Computed values

| Compound | Symmetry | Case | Functional | Electron affinity [eV] |
|---|---|---|---|---|
| trigonal SrBi2O6 | P-31m, No. 162 | (10-10) surface plane, terminated by a half-occupied layer of SrO2, with Bi beneath, from the bulk band edges | DFT (r2SCAN) | 5.06 |
| tetragonal HfVO4 | I4_1md, No. 109 | (310) surface plane, terminated by 2 O, with O, O, HfV and 2 O beneath, from the bulk band edges | r2SCAN+U | 5.06 |
| La3InTe6 | Cmc21 | (110) surface, ending in Te over La, Te, Te, La, Te, In and LaTe, from the bulk band edges | hybrid DFT (HSE06) | 3.85 |
| monoclinic InCrO4F | C2/m, No. 12 | (001) surface plane, O-terminated, with Cr beneath, from the bulk band edges | hybrid DFT (HSE06) | 5.94 |
| monoclinic Na2MnGeO4 | Pc, No. 7 | (011) surface plane, terminated by a half-occupied layer of Na, with Na and O beneath, from the bulk band edges | hybrid DFT (HSE06) | 1.42 |
| cubic Sr2NiTeO6 | Fm-3m, No. 225 | (110) surface plane, terminated by 2 O, with Sr2NiTeO2 beneath, from the bulk band edges | r2SCAN+U | 4.09 |
| tetragonal CdZnGe2P4 | I-4, No. 82 | (001) surface plane, terminated by a half-occupied layer of P, with ZnGe beneath, from the bulk band edges | DFT (r2SCAN) | 4.26 |
| cubic double perovskite Ba2YBiO6 | - | (100) surface plane, YBiO4-terminated, with Ba2O2 beneath, from the bulk band edges | DFT (r2SCAN) | 2.49 |